Computed values

PET-MAD-S 1.6 (machine-learned potential) predicts that AlGa$_{2}$As$_{3}$ (space group #157) (remark: without LO-TO splitting) has a highest optical phonon frequency at Γ of 355 cm⁻¹.

r2SCAN meta-GGA predicts that O substituting for P in Ga3AlP2As2 (space group Cmm2) (1 in 8) has a cell spin magnetic moment of 1 μ_B and a max. atomic spin moment m$_{s}$ of 0.186 μ_B.

DFT (PBEsol) gives a (11$\bar{2}$0)-oriented surface of B4 magnesium monosulfide (6.0 Å slab) a surface formation energy of 0.63 J/m2.

HISS gives a sheet of H3CdSI3 (space group P1) (1 layer) (remark: doubtful) a valence band maximum below the vacuum level of 6.80 eV.

vdW-DF-cx predicts that Hf3NbAl2 (space group P-3m1) (remark: doubtful: it includes the strain energy of another functional's geometry) has a ΔE$_{f}$ of -0.28 eV atom⁻¹.

r2SCAN meta-GGA predicts that a (010)-oriented surface of fergusonite samarium orthoniobate (5.5 Å slab) has a max. atomic spin moment m$_{s}$ of 4.909 μ_B.

N12 gives a (11$\bar{2}$0)-oriented slab of Ni$_{2}$Pt$_{2}$CoSi$_{4}$ (approximately 8 Å thick, with Ir on the outermost Co sites) a WF of 4.73 eV.

r²SCAN+SOC gives a neutral tellurium-site vacancy (next to 2 Ga and 4 In) in Ga$_{3}$In$_{4}$Te$_{6}$Se (space group #2) (28 atoms per supercell) a density of electronic states g(E) within roughly 0.4 eV on either side of the Fermi level of 0.334 states/eV per atom.

BEEF-vdW predicts that neutral lithium in an interstitial position in Zn$_{3}$CdBe$_{3}$S$_{7}$ (space group #160) (42-atom cell, chemical potentials of the pure elements) (remark: doubtful: it includes the strain energy of another functional's geometry) has a formation enthalpy of 0.63 eV.

r2SCAN meta-GGA predicts that aluminum at the zinc position (site 2 of 3) in Zn$_{9}$Mg$_{2}$Ca (space group #12) (substituted fraction x = 1/27) has a ΔE$_{sub}$ of 0.24 eV.

DFT (PBEsol) gives Zn4Sn3SiP8 (space group C2) an average volume per atom of 21.4 Å^3/atom.

DFT (PBEsol) gives antimony at the calcium position (8-fold site) in IrCa$_{4}$O$_{6}$ (space group #167) (substituted fraction x = 1/16) a cell spin magnetic moment of 2.994 μ_B and a max. atomic spin moment m$_{s}$ of 0.377 μ_B.